| Compound | Theory | Remark | Result |
|---|---|---|---|
| W monomer on Mo(211) | transition-state theory on r2SCAN+rVV10 | this method missed its lab check on barriers; the adatom is metastable, as it's lower once it enters or rearranges the surface; the slab's magnetism may be an artefact | jump rate per path along the easiest diffusion direction at 25 °C 20 s⁻¹; jump rate per path along the easiest diffusion direction at 100 °C 3200 s⁻¹; jump rate per path along the easiest diffusion direction at 250 °C 1.1e+06 s⁻¹; jump rate per path along the easiest diffusion direction at 400 °C 2.7e+07 s⁻¹ |
| single Ag adatom on clean RuO$_2$(110) | transition-state theory on RPBE with rev-vdW-DF2's prefactor | the same calculation in r2SCAN+rVV10 missed its lab check on barriers; the search for paths was incomplete; the slab's magnetism may be an artefact | jump rate per path along the easiest diffusion direction at 25 °C 1.2e+11 s⁻¹ |
| single Ir adatom on monolayer h-BN under 1.5% of biaxial tension | transition-state theory on rev-vdW-DF2 | the same calculation in r2SCAN+rVV10 missed its lab check on barriers; functionals disagree on its spin; the prefactor is assumed, and may be tenfold off | jump rate per path along the easiest diffusion direction at 25 °C 600000 s⁻¹; jump rate per path along the easiest diffusion direction at 100 °C 1.9e+07 s⁻¹; jump rate per path along the easiest diffusion direction at 250 °C 1.1e+09 s⁻¹; jump rate per path along the easiest diffusion direction at 400 °C 1.1e+10 s⁻¹ |
| single Hf adatom on clean TiC(100) | transition-state theory on RPBE with r2SCAN+rVV10's prefactor | the same calculation in r2SCAN+rVV10 missed its lab check on barriers | jump rate per path along the easiest diffusion direction at 25 °C 460 s⁻¹; jump rate per path along the easiest diffusion direction at 100 °C 53000 s⁻¹; jump rate per path along the easiest diffusion direction at 250 °C 1.2e+07 s⁻¹; jump rate per path along the easiest diffusion direction at 400 °C 2.4e+08 s⁻¹ |
| single Ga adatom on clean GaAs(110) | transition-state theory on HSE06//r2SCAN+rVV10 with r2SCAN+rVV10's prefactor | the same calculation in r2SCAN+rVV10 missed its lab check on barriers; only a scale, as the barrier is under 3 kT | jump rate per path along the easiest diffusion direction at 400 °C 1.3e+11 s⁻¹ |
| a single Pd adatom on monolayer 1T-PtSe2 | transition-state theory on HSE06//r2SCAN+rVV10 with r2SCAN+rVV10's prefactor | the same calculation in r2SCAN+rVV10 missed its lab check on barriers; only a scale, as the barrier is under 3 kT | jump rate per path along the easiest diffusion direction at 400 °C 1.4e+11 s⁻¹ |
| single Nb adatom on bare CoSi2(111), ending in a Si-Co-Si trilayer | transition-state theory on rev-vdW-DF2 with r2SCAN+rVV10's prefactor | the same calculation in r2SCAN+rVV10 missed its lab check on barriers | jump rate per path along the easiest diffusion direction at 25 °C 1.9e-23 s⁻¹; jump rate per path along the easiest diffusion direction at 100 °C 2.7e-16 s⁻¹; jump rate per path along the easiest diffusion direction at 250 °C 3.7e-08 s⁻¹; jump rate per path along the easiest diffusion direction at 400 °C 0.0012 s⁻¹ |
| Mg monomer on Ag(100) | transition-state theory on PBEsol with r2SCAN+rVV10's prefactor | the same calculation in r2SCAN+rVV10 missed its lab check on barriers | jump rate per path along the easiest diffusion direction at 25 °C 1.2e+06 s⁻¹; jump rate per path along the easiest diffusion direction at 100 °C 2.6e+07 s⁻¹; jump rate per path along the easiest diffusion direction at 250 °C 8.6e+08 s⁻¹; jump rate per path along the easiest diffusion direction at 400 °C 5.9e+09 s⁻¹ |
| O monomer on Pt(100) | transition-state theory on r2SCAN+rVV10 | this method missed its lab check on barriers | jump rate per path along the easiest diffusion direction at 25 °C 1.2e+08 s⁻¹; jump rate per path along the easiest diffusion direction at 100 °C 1.1e+09 s⁻¹; jump rate per path along the easiest diffusion direction at 250 °C 1.2e+10 s⁻¹; jump rate per path along the easiest diffusion direction at 400 °C 4.9e+10 s⁻¹ |
| one Au adatom on strained Al(111) (ε$_{xx}$ = ε$_{yy}$ = +1.5%) | transition-state theory on PBEsol with r2SCAN+rVV10's prefactor | not checked against measurements; only a scale, as the barrier is under 3 kT | jump rate per path along the easiest diffusion direction at 100 °C 9.9e+10 s⁻¹; jump rate per path along the easiest diffusion direction at 250 °C 2.1e+11 s⁻¹; jump rate per path along the easiest diffusion direction at 400 °C 3.3e+11 s⁻¹ |
| In monomer on Rh(110) | transition-state theory on RPBE with PBEsol's prefactor | the same calculation in r2SCAN+rVV10 missed its lab check on barriers | jump rate per path along the easiest diffusion direction at 25 °C 4.3e+07 s⁻¹; jump rate per path along the easiest diffusion direction at 100 °C 3.6e+08 s⁻¹; jump rate per path along the easiest diffusion direction at 250 °C 4.1e+09 s⁻¹; jump rate per path along the easiest diffusion direction at 400 °C 1.6e+10 s⁻¹ |
| single Na adatom on clean TaC(100) | transition-state theory on RPBE with r2SCAN+rVV10's prefactor | the same calculation in r2SCAN+rVV10 missed its lab check on barriers; the program warned about an electronic state | jump rate per path along the easiest diffusion direction at 25 °C 4.9e+10 s⁻¹ |
| single H adatom on clean ZrN(100) | transition-state theory on rev-vdW-DF2 with r2SCAN+rVV10's prefactor | the same calculation in r2SCAN+rVV10 missed its lab check on barriers; the program warned about an electronic state | jump rate per path along the easiest diffusion direction at 25 °C 7.6e+08 s⁻¹; jump rate per path along the easiest diffusion direction at 100 °C 4.8e+09 s⁻¹; jump rate per path along the easiest diffusion direction at 250 °C 4e+10 s⁻¹; jump rate per path along the easiest diffusion direction at 400 °C 1.3e+11 s⁻¹ |
| Ir monomer on Zr(0001) | transition-state theory on PBEsol | the same calculation in r2SCAN+rVV10 missed its lab check on barriers; the adatom is metastable, as it's lower once it enters or rearranges the surface | jump rate per path along the easiest diffusion direction at 25 °C 49000 s⁻¹; jump rate per path along the easiest diffusion direction at 100 °C 1.7e+06 s⁻¹; jump rate per path along the easiest diffusion direction at 250 °C 1e+08 s⁻¹; jump rate per path along the easiest diffusion direction at 400 °C 9.7e+08 s⁻¹ |
| lone Ir adatom on the H-terminated diamond(111) surface, one H per top-layer C atom | transition-state theory on r2SCAN+rVV10 | this method missed its lab check on barriers; it has partly or wholly broken a bond of the surface; the prefactor is assumed, and may be tenfold off | jump rate per path along the easiest diffusion direction at 25 °C 5.2e-10 s⁻¹; jump rate per path along the easiest diffusion direction at 100 °C 1.8e-05 s⁻¹; jump rate per path along the easiest diffusion direction at 250 °C 2.9 s⁻¹; jump rate per path along the easiest diffusion direction at 400 °C 2300 s⁻¹ |
| a single B adatom on Re(0001) | transition-state theory on PBEsol with r2SCAN+rVV10's prefactor | the same calculation in r2SCAN+rVV10 missed its lab check on barriers | jump rate per path along the easiest diffusion direction at 25 °C 70000 s⁻¹; jump rate per path along the easiest diffusion direction at 100 °C 3e+06 s⁻¹; jump rate per path along the easiest diffusion direction at 250 °C 2.2e+08 s⁻¹; jump rate per path along the easiest diffusion direction at 400 °C 2.3e+09 s⁻¹ |
| a single Pb adatom on TiN(111), with a full layer of NH in the places of the next N | transition-state theory on RPBE with r2SCAN+rVV10's prefactor | the same calculation in r2SCAN+rVV10 missed its lab check on barriers; an idealized termination | jump rate per path along the easiest diffusion direction at 25 °C 1.4e+07 s⁻¹; jump rate per path along the easiest diffusion direction at 100 °C 1.7e+08 s⁻¹; jump rate per path along the easiest diffusion direction at 250 °C 3.1e+09 s⁻¹; jump rate per path along the easiest diffusion direction at 400 °C 1.6e+10 s⁻¹ |
| one iron atom adsorbed on the bare (0001) face of β-phase Si$_3$N$_4$ | transition-state theory on HSE06//r2SCAN+rVV10 with r2SCAN+rVV10's prefactor | the same calculation in r2SCAN+rVV10 missed its lab check on barriers; the surface is metastable, as it has a lower form | jump rate per path along the easiest diffusion direction at 25 °C 9.7e-14 s⁻¹; jump rate per path along the easiest diffusion direction at 100 °C 1.3e-08 s⁻¹; jump rate per path along the easiest diffusion direction at 250 °C 0.0096 s⁻¹; jump rate per path along the easiest diffusion direction at 400 °C 17 s⁻¹ |
| a single Y adatom on Au(100) | transition-state theory on RPBE with r2SCAN+rVV10's prefactor | the same calculation in r2SCAN+rVV10 missed its lab check on barriers; the adatom is metastable, as it's lower once it enters or rearranges the surface | jump rate per path along the easiest diffusion direction at 25 °C 5.1 s⁻¹; jump rate per path along the easiest diffusion direction at 100 °C 1200 s⁻¹; jump rate per path along the easiest diffusion direction at 250 °C 560000 s⁻¹; jump rate per path along the easiest diffusion direction at 400 °C 1.7e+07 s⁻¹ |
| a single Ag adatom on Co(0001) under 3% of biaxial tension | transition-state theory on r2SCAN+rVV10 with RPBE's prefactor | not checked against measurements; only a scale, as the barrier is under 3 kT | jump rate per path along the easiest diffusion direction at 25 °C 1.4e+11 s⁻¹; jump rate per path along the easiest diffusion direction at 100 °C 2.1e+11 s⁻¹; jump rate per path along the easiest diffusion direction at 250 °C 3.3e+11 s⁻¹; jump rate per path along the easiest diffusion direction at 400 °C 4.2e+11 s⁻¹ |
| a single Au adatom on monolayer 1T-SnS2 | transition-state theory on HSE06//r2SCAN+rVV10 with r2SCAN+rVV10's prefactor | the same calculation in r2SCAN+rVV10 missed its lab check on barriers; the program warned about an electronic state; may depend on the cell and k-mesh | jump rate per path along the easiest diffusion direction at 25 °C 15000 s⁻¹; jump rate per path along the easiest diffusion direction at 100 °C 820000 s⁻¹; jump rate per path along the easiest diffusion direction at 250 °C 7.6e+07 s⁻¹; jump rate per path along the easiest diffusion direction at 400 °C 9.4e+08 s⁻¹ |
| adsorbed Ta monomer on compressively strained W(110) (1.5%, biaxial) | transition-state theory on r2SCAN+rVV10 | not checked against measurements | jump rate per path along the easiest diffusion direction at 25 °C 0.83 s⁻¹; jump rate per path along the easiest diffusion direction at 100 °C 240 s⁻¹; jump rate per path along the easiest diffusion direction at 250 °C 150000 s⁻¹; jump rate per path along the easiest diffusion direction at 400 °C 5.4e+06 s⁻¹ |
| a single Mg adatom on Cu(110) | transition-state theory on r2SCAN+rVV10 | this method missed its lab check on barriers | jump rate per path along the easiest diffusion direction at 25 °C 2e+10 s⁻¹; jump rate per path along the easiest diffusion direction at 100 °C 5.3e+10 s⁻¹ |
| a single Ti adatom on bare α-Al2O3(0001) | transition-state theory on rev-vdW-DF2 with r2SCAN+rVV10's prefactor | the same calculation in r2SCAN+rVV10 missed its lab check on barriers | jump rate per path along the easiest diffusion direction at 25 °C 0.00025 s⁻¹; jump rate per path along the easiest diffusion direction at 100 °C 0.50 s⁻¹; jump rate per path along the easiest diffusion direction at 250 °C 2900 s⁻¹; jump rate per path along the easiest diffusion direction at 400 °C 360000 s⁻¹ |